DFT results

Formula  Symmetry  Theory  Volume [Å³/atom]
Sc₂WN₄  Fddd  r²SCAN+SOC  12.9